Calculated properties

In the lab, TiS2 (P-3m1) shows a formation enthalpy of -407.1 kJ/mol (298 K).
Q: What does PBE+D3(BJ) give for TiS2 in P-3m1?
A: The formation energy is -1.41 eV per atom.

Q: What does PBE give for a NiFe2(10-11) slab in No. 164 (film thickness 9.9 Å)?
A: The density of states within about 0.2 eV of the Fermi level is 1.151 states/eV per atom, the spin polarisation near the Fermi level is -60.87 % and the largest spin moment on one atom is 2.801 μB.

Task: estimate the r²SCAN result for SiGe in No. 15.
Answer: shortest distance between two atoms other than H 2.316 Å

Task: estimate the PBE result for neutral H at an interstitial site in rutile SnO2 in No. 136 (biaxially strained by +3% in the (001) plane, supercell of 24 atoms, oxygen-rich) (remark: doubtful: it includes the strain energy of another functional's geometry).
Answer: formation energy 0.47 eV

Task: estimate the HSE06 result for a Fe2O3(10-11) slab in No. 167 (film thickness 5.8 Å).
Answer: magnetic moment 0.93 μB per atom

Task: estimate the PBE result for SnGe2 in No. 164.
Answer: volume 27.9 Å³ per atom

Q: What does MACE-MPA-0 (machine-learned potential) give for TiTa2C3 in No. 71?
A: The volume is 10.8 Å³ per atom.

In the lab, bulk Sb2Se3 (Pnma) shows a smallest direct gap of 1.22 eV.
Task: estimate the r2SCAN+D3(BJ) result for a sheet of Sb2Se3 in No. 62 (number of layers: 2).
Answer: calculated smallest direct gap 1.111 eV

Task: estimate the r2SCAN+D4 result for a S substitutional on N (site 1 of 4) in α-Si3N4 in No. 159 (1 of 16 replaced).
Answer: net spin moment of the cell 1 μB and largest spin moment on one atom 0.131 μB

Q: What does r²SCAN give for the (0001) surface of Au2InGa2 in P63/mmc (6.6 Å film)?
A: The work function is 4.18 eV.

In experiments on BaO (Fm-3m), the band gap is 4.2 eV (single crystal).
Q: What does LDA give for rock-salt BaO in No. 225?
A: The calculated band gap is 1.78 eV.

Q: What does SevenNet-0 (machine-learned potential) give for Bi2Sb2Se3Te3 in No. 6?
A: The volume is 32.9 Å³ per atom.

Q: What does MACE-MPA-0 (machine-learned potential) give for a CoB(001) slab in No. 62 (film thickness 7.8 Å)?
A: The surface energy is 2.58 J/m².

Task: estimate the PBE result for the (110) surface of ZrS in P4/nmm (10.2 Å film).
Answer: surface energy 0.59 J/m²

As measured, bulk KCl (rock-salt, Fm-3m) has a band gap of 8.5 eV (approximate).
Task: estimate the PBEsol result for a KCl(110) slab (film thickness 8.8 Å).
Answer: calculated smallest direct gap 4.463 eV

Task: estimate the LDA result for a Pb substitutional on Sb in a sheet of Bi4Sb2Te9 (1 of 4 replaced).
Answer: work function 5.38 eV

When WC (P-6m2) is measured, the work function is 4.3 eV.
Q: What does PBE give for the (001) surface of WC in Cmcm (8.9 Å film)?
A: The work function is 4.65 eV.

Q: What does r²SCAN give for Al4As3P in Cm?
A: The hole mass (harmonic mean over directions) is 0.353 m_e.

Task: estimate the PBE result for a CuNi(11-20) slab in No. 187 (film thickness 7.4 Å) (remark: doubtful: it includes the strain energy of another functional's geometry).
Answer: surface energy 2.01 J/m²

Q: What does PBEsol give for a neutral Al vacancy in Na2NiAlF7 in Imma (44-atom cell, from the pure elements) (remark: doubtful)?
A: The formation energy is 12.05 eV.

Q: What does LDA give for TaNbSb2 in Imm2 (remark: doubtful: it includes the strain energy of another functional's geometry)?
A: The formation energy is -0.11 eV per atom.

Task: estimate the LAK result for Cd substituting for Y (site 1 of 2) in Y3InN4 in R-3m (1 in 12) (remark: doubtful: it includes the strain energy of another functional's geometry).
Answer: substitution energy 5.53 eV

Task: estimate the PBE+D2 result for a sheet of NiClBr in No. 160 (number of layers: 2).
Answer: largest spin moment on one atom 1.433 μB

Q: What does PBEsol give for the (010) surface of GeSiN2O in Cm (6.0 Å film)?
A: The surface energy is 1.94 J/m².